Relaxed structures from a DFT study of Pt on Mg's site in MgZn3Se4 (P-43m)

They can include metastable forms and reference structures, such as a clean host or a free molecule. Learned potentials proposed many of the starting structures, and made any amorphous part.

A periodic cell (Mg5PtSe24Zn18, net moment 2 μB), relaxed in DD-RSH-CAM with forces of up to 0.14 eV/Å left:
48
Lattice="-5.7376 -5.7376 5.7376 -5.7376 5.7376 5.7376 -5.7376 0 -11.4751" pbc="T T T"
Se -7.196 1.477 -7.171
Zn -8.653 -2.924 -5.753
Mg -5.75 -0.003 -5.716
Zn -8.6 2.929 -5.747
Se -10.108 -4.393 -4.375
Se -12.891 -1.464 -4.318
Se -7.242 -1.484 -4.3
Se -10.022 1.521 -4.287
Zn -11.478 -2.926 -2.915
Zn -5.749 -2.866 -2.886
Zn -8.622 0.013 -2.889
Zn -11.486 2.936 -2.878
Zn -2.845 0.005 -2.845
Se -15.648 -1.374 -1.557
Se -7.208 -4.279 -1.478
Se -10.022 -1.487 -1.5
Se -4.297 -1.444 -1.471
Se -12.906 1.48 -1.473
Se -7.2 1.457 -1.462
Se -10.014 4.3 -1.451
Zn -8.606 -2.865 -0.003
Mg -11.458 -0.006 -0.024
Mg -5.755 -0.009 0.02
Zn -8.605 2.872 -0.004
Se -7.197 4.3 1.447
Se -10.003 -4.279 1.473
Se -7.19 -1.49 1.497
Se -12.915 -1.443 1.466
Se -1.552 -1.363 1.542
Se -10.009 1.457 1.458
Se -4.305 1.478 1.463
Zn -14.367 0.005 2.84
Zn -11.461 -2.865 2.879
Zn -5.732 -2.927 2.912
Zn -8.588 0.012 2.884
Zn -5.725 2.932 2.868
Zn -2.949 0.066 2.95
Se -9.971 -1.482 4.296
Se -4.316 -1.464 4.31
Se -7.19 1.522 4.281
Se -7.106 -4.392 4.371
Zn -8.559 -2.922 5.746
Mg -11.462 0 5.713
Mg -5.735 0.049 5.733
Zn -8.607 2.934 5.742
Pt -5.73 5.474 5.728
Se -10.012 1.48 7.166
Zn -8.519 0.067 8.514

A periodic cell (Mg5PtSe24Zn18, charge -1, net moment 1 μB), relaxed in DD-RSH-CAM:
48
Lattice="-5.7376 -5.7376 5.7376 -5.7376 5.7376 5.7376 -5.7376 0 -11.4751" pbc="T T T"
Se -7.233 1.47 -7.195
Mg -5.778 -0.006 -5.761
Zn -8.631 2.946 -5.776
Zn -8.644 -2.955 -5.715
Se -7.221 -1.477 -4.284
Se -10.023 1.507 -4.298
Se -9.982 -4.373 -4.23
Zn -11.454 -2.941 -2.899
Zn -5.747 -2.867 -2.865
Zn -14.283 -0.027 -2.92
Zn -8.624 0.014 -2.897
Zn -2.909 -0.005 -2.923
Zn -11.507 2.946 -2.911
Se -10.017 -1.459 -1.483
Se -4.296 -1.449 -1.475
Se -12.914 1.473 -1.489
Se -7.197 1.455 -1.47
Se -7.167 -4.266 -1.416
Se -10.011 4.277 -1.445
Zn -8.608 -2.841 -0.001
Mg -11.475 0.007 -0.018
Mg -5.74 0 0.015
Zn -8.605 2.864 -0.004
Se -10.048 -4.267 1.413
Se -7.201 4.279 1.44
Se -7.194 -1.466 1.485
Se -12.918 -1.448 1.468
Se -1.474 -1.342 1.474
Se -10.012 1.455 1.466
Se -4.298 1.468 1.48
Zn -5.757 -2.954 2.9
Zn -11.464 -2.863 2.86
Zn -14.303 -0.004 2.918
Zn -8.586 0.013 2.894
Zn -2.92 -0.03 2.906
Zn -5.705 2.942 2.899
Se -7.239 -4.376 4.236
Se -9.995 -1.471 4.281
Se -4.312 -1.514 4.311
Se -7.188 1.508 4.293
Pt -5.72 -5.705 5.72
Zn -8.575 -2.949 5.71
Mg -5.735 0.01 5.732
Mg -11.434 0 5.759
Zn -8.571 2.959 5.767
Se -7.158 -1.512 7.153
Se -9.97 1.477 7.186
Se -9.978 -1.364 9.978

A periodic cell (Mg5PtSe24Zn18, charge -2), relaxed in DD-RSH-CAM with forces of up to 0.10 eV/Å left:
48
Lattice="-5.7376 -5.7376 5.7376 -5.7376 5.7376 5.7376 -5.7376 0 -11.4751" pbc="T T T"
Se -7.034 -1.258 -10.159
Zn -8.504 -0.006 -8.698
Se -7.232 1.463 -7.147
Zn -9.421 -3.486 -6.274
Zn -8.697 2.914 -5.78
Pt -11.277 -5.02 -5.696
Mg -11.446 0.021 -5.737
Mg -5.817 -0.023 -5.655
Se -7.306 -1.501 -4.313
Se -10.038 1.493 -4.242
Se -9.835 -4.207 -3.937
Zn -5.828 -2.754 -2.867
Zn -14.338 -0.092 -2.871
Zn -8.582 -0.017 -2.889
Zn -2.853 -0.003 -2.882
Zn -11.571 2.969 -2.936
Zn -11.501 -2.888 -2.825
Se -13.001 1.496 -1.512
Se -7.205 1.503 -1.459
Se -7.167 -4.252 -1.381
Se -15.807 -1.36 -1.402
Se -10.089 -1.352 -1.412
Se -4.264 -1.444 -1.445
Se -10.073 4.235 -1.373
Zn -8.663 -2.814 -0.039
Mg -11.573 0.102 0.036
Mg -5.707 0.064 -0.026
Zn -8.622 2.855 0.045
Se -10.018 -4.26 1.446
Se -7.25 -1.359 1.381
Se -4.242 1.496 1.436
Se -12.952 -1.462 1.473
Se -10.068 1.502 1.519
Se -7.168 4.265 1.458
Zn -5.799 -2.799 2.764
Zn -11.459 -2.841 2.861
Zn -8.617 0.054 2.894
Zn -5.639 2.917 2.919
Zn -14.312 -0.095 3.014
Se -4.325 -1.366 4.149
Se -7.178 -4.25 4.153
Se -10.008 -1.433 4.294
Se -7.176 1.496 4.285
Zn -8.517 -2.913 5.678
Mg -11.43 0.039 5.792
Zn -8.499 2.981 5.798
Se -7.16 -1.478 7.158
Se -9.95 1.513 7.2

A periodic cell (Mg5PtSe24Zn18, charge +2), relaxed in DD-RSH-CAM with forces of up to 0.10 eV/Å left:
48
Lattice="-5.7376 -5.7376 5.7376 -5.7376 5.7376 5.7376 -5.7376 0 -11.4751" pbc="T T T"
Se -7.23 1.5 -7.139
Zn -8.603 -2.911 -5.829
Mg -5.768 0.007 -5.669
Zn -8.573 2.945 -5.673
Se -10.164 -4.48 -4.456
Se -12.875 -1.484 -4.329
Se -7.275 -1.517 -4.301
Se -10.025 1.535 -4.295
Zn -11.535 -2.926 -2.883
Zn -2.904 -0.099 -2.887
Zn -8.625 0.007 -2.891
Zn -11.42 2.97 -2.882
Zn -5.721 2.85 -2.832
Se -15.617 -1.242 -1.56
Se -7.231 -4.284 -1.511
Se -10.01 -1.537 -1.532
Se -4.354 -1.434 -1.461
Se -7.214 1.442 -1.463
Se -12.868 1.512 -1.527
Se -10.028 4.322 -1.418
Mg -11.414 0 -0.063
Zn -8.606 -2.891 -0.002
Zn -8.605 2.854 -0.004
Mg -5.799 -0.005 0.057
Se -7.186 4.325 1.413
Se -9.982 -4.284 1.508
Se -7.201 -1.54 1.531
Se -12.857 -1.43 1.457
Se -1.582 -1.221 1.543
Se -9.995 1.443 1.458
Se -4.346 1.51 1.516
Zn -11.491 2.847 2.827
Zn -5.672 -2.925 2.878
Zn -14.308 -0.1 2.884
Zn -8.587 0.007 2.887
Zn -5.796 2.964 2.868
Zn -3.029 0.133 3.03
Se -9.94 -1.513 4.297
Se -4.328 -1.48 4.317
Se -7.187 1.535 4.291
Se -7.052 -4.478 4.454
Mg -11.442 0.012 5.668
Mg -5.734 0.061 5.733
Zn -8.629 2.952 5.673
Pt -5.728 5.423 5.724
Zn -8.609 -2.91 5.82
Se -9.975 1.501 7.137
Zn -8.436 0.125 8.432

A periodic cell (Mg5PtSe24Zn18), relaxed in DD-RSH-CAM with forces of up to 0.18 eV/Å left:
48
Lattice="-5.7376 -5.7376 5.7376 -5.7376 5.7376 5.7376 -5.7376 0 -11.4751" pbc="T T T"
Se -7.279 1.52 -7.164
Mg -5.827 -0.006 -5.757
Zn -8.655 -3.017 -5.729
Zn -8.652 3.031 -5.749
Se -7.264 -1.513 -4.308
Se -10.038 1.55 -4.313
Se -9.97 -4.538 -4.228
Zn -2.974 -0.068 -2.992
Zn -14.196 0.047 -2.998
Zn -11.451 -3.006 -2.915
Zn -8.641 0.018 -2.92
Zn -5.715 2.857 -2.858
Zn -11.485 3.02 -2.931
Se -10.024 -1.498 -1.523
Se -4.333 -1.442 -1.475
Se -7.203 1.432 -1.479
Se -12.869 1.51 -1.522
Se -7.146 -4.277 -1.402
Se -10.019 4.281 -1.408
Zn -8.606 -2.852 -0.003
Mg -11.447 0.003 -0.048
Mg -5.766 0 0.044
Zn -8.604 2.825 -0.003
Se -10.067 -4.277 1.396
Se -7.191 4.281 1.404
Se -7.189 -1.5 1.52
Se -12.878 -1.442 1.469
Se -1.511 -1.176 1.506
Se -10.007 1.433 1.475
Se -4.341 1.508 1.512
Zn -5.757 -3.007 2.909
Zn -8.571 0.017 2.915
Zn -11.496 2.856 2.852
Zn -5.722 3.018 2.921
Zn -14.237 -0.069 2.987
Zn -3.013 0.05 2.989
Se -7.241 -4.539 4.224
Se -9.95 -1.511 4.304
Se -4.338 -1.549 4.333
Se -7.17 1.551 4.305
Pt -5.736 -5.736 5.735
Zn -8.555 -3.016 5.72
Mg -5.735 0.026 5.733
Zn -8.554 3.033 5.74
Mg -11.385 -0.003 5.754
Se -7.132 -1.549 7.133
Se -9.928 1.522 7.159
Se -9.959 -1.181 9.96

A periodic cell (Mg5PtSe24Zn18, charge +1, net moment 1 μB), relaxed in DD-RSH-CAM:
48
Lattice="-5.7376 -5.7376 5.7376 -5.7376 5.7376 5.7376 -5.7376 0 -11.4751" pbc="T T T"
Zn -8.762 0.123 -8.444
Se -7.234 1.52 -7.143
Zn -8.635 -2.955 -5.773
Mg -5.781 0.007 -5.698
Mg -11.466 0.057 -5.74
Zn -8.594 2.996 -5.708
Pt -11.464 5.43 -5.743
Se -10.092 -4.498 -4.364
Se -12.865 -1.502 -4.333
Se -7.266 -1.509 -4.302
Se -10.025 1.558 -4.301
Zn -14.169 0.114 -3.037
Zn -11.482 -2.954 -2.903
Zn -8.625 0.021 -2.903
Zn -2.9 -0.049 -2.904
Zn -11.442 2.995 -2.882
Se -15.622 -1.238 -1.576
Se -7.193 -4.274 -1.471
Se -10.007 -1.511 -1.527
Se -4.335 -1.423 -1.472
Se -7.204 1.448 -1.468
Se -12.867 1.516 -1.513
Se -10.011 4.32 -1.412
Mg -11.42 0.004 -0.051
Zn -8.599 -2.869 -0.001
Mg -5.78 0 0.049
Zn -8.599 2.856 -0.002
Se -7.189 4.321 1.41
Se -10.007 -4.274 1.47
Se -7.191 -1.515 1.529
Se -12.864 -1.421 1.471
Se -9.993 1.449 1.466
Se -4.334 1.514 1.506
Se -1.572 -1.224 1.566
Zn -11.486 2.862 2.84
Zn -5.711 -2.955 2.901
Zn -11.449 -2.874 2.896
Zn -14.3 -0.049 2.903
Zn -8.573 0.021 2.901
Zn -5.758 2.992 2.874
Se -9.934 -1.506 4.301
Se -4.327 -1.499 4.327
Se -7.173 1.558 4.298
Se -7.108 -4.499 4.364
Mg -11.418 0.011 5.699
Zn -8.6 2.998 5.706
Zn -8.564 -2.955 5.768
Se -9.959 1.52 7.144

A periodic cell (Mg5PtSe24Zn18, net moment 2 μB), relaxed in HSE06:
48
Lattice="-5.7376 -5.7376 5.7376 -5.7376 5.7376 5.7376 -5.7376 0 -11.4751" pbc="T T T"
Se -7.257 1.484 -7.205
Mg -5.788 -0.006 -5.764
Zn -8.612 -2.92 -5.741
Zn -8.652 2.913 -5.726
Se -7.216 -1.494 -4.277
Se -10.014 1.46 -4.284
Se -9.925 -4.346 -4.189
Zn -2.945 -0.056 -2.955
Zn -11.473 -2.918 -2.876
Zn -8.609 -0.014 -2.88
Zn -11.463 2.908 -2.922
Zn -5.738 2.854 -2.873
Zn -14.355 -0.013 -2.849
Se -10.009 -1.482 -1.482
Se -4.29 -1.47 -1.467
Se -7.204 1.445 -1.474
Se -12.924 1.482 -1.506
Se -10.017 4.256 -1.45
Se -7.167 -4.276 -1.424
Se -15.839 -1.36 -1.371
Zn -8.608 -2.867 -0.004
Mg -11.474 0.002 -0.025
Mg -5.741 0.002 0.022
Zn -8.607 2.839 -0.003
Se -10.049 -4.276 1.419
Se -1.376 -1.362 1.369
Se -7.199 4.254 1.447
Se -12.926 -1.47 1.462
Se -7.207 -1.483 1.476
Se -10.009 1.446 1.47
Se -4.291 1.483 1.501
Zn -2.861 -0.014 2.843
Zn -5.741 -2.917 2.868
Zn -14.271 -0.056 2.949
Zn -8.605 -0.014 2.876
Zn -11.478 2.853 2.868
Zn -5.75 2.909 2.918
Se -7.291 -4.344 4.181
Se -10 -1.493 4.271
Se -4.265 -1.505 4.261
Se -7.199 1.46 4.279
Pt -5.741 -5.476 5.735
Zn -8.603 -2.918 5.735
Mg -5.738 -0.035 5.736
Zn -8.561 2.914 5.721
Mg -11.43 -0.006 5.76
Se -7.212 -1.504 7.21
Se -9.957 1.485 7.198

A periodic cell (Mg5PtSe24Zn18, net moment 2 μB), relaxed in DD-RSH-CAM:
48
Lattice="-5.7376 -5.7376 5.7376 -5.7376 5.7376 5.7376 -5.7376 0 -11.4751" pbc="T T T"
Se -10.009 -1.503 -7.202
Se -7.248 1.48 -7.196
Mg -5.784 -0.004 -5.765
Pt -11.472 -5.47 -5.734
Zn -8.604 -2.918 -5.734
Mg -11.473 -0.037 -5.736
Zn -8.65 2.915 -5.725
Se -12.938 -1.502 -4.271
Se -7.201 -1.484 -4.281
Se -10.02 1.453 -4.289
Se -9.915 -4.345 -4.178
Zn -2.945 -0.063 -2.955
Zn -11.465 -2.913 -2.866
Zn -8.606 -0.012 -2.88
Zn -11.462 2.909 -2.921
Zn -5.731 2.852 -2.87
Zn -14.347 -0.016 -2.848
Se -10.011 -1.47 -1.467
Se -4.294 -1.464 -1.455
Se -7.194 1.438 -1.466
Se -12.913 1.476 -1.497
Se -7.155 -4.284 -1.41
Se -15.84 -1.355 -1.367
Se -10.021 4.258 -1.438
Zn -8.603 -2.867 0.002
Mg -11.474 0.004 -0.02
Mg -5.736 0.004 0.023
Zn -8.604 2.834 0.001
Se -10.052 -4.284 1.413
Se -1.37 -1.356 1.369
Se -7.187 4.258 1.441
Se -12.914 -1.466 1.459
Se -7.196 -1.471 1.471
Se -10.015 1.438 1.468
Se -4.293 1.474 1.498
Zn -5.741 -2.915 2.868
Zn -8.603 -0.013 2.881
Zn -2.86 -0.017 2.851
Zn -11.476 2.854 2.872
Zn -5.746 2.908 2.921
Zn -14.262 -0.062 2.958
Se -7.29 -4.349 4.182
Se -10.007 -1.484 4.284
Se -7.188 1.452 4.29
Zn -8.603 -2.919 5.734
Zn -8.558 2.914 5.725
Mg -11.424 -0.005 5.768
Se -9.958 1.478 7.198
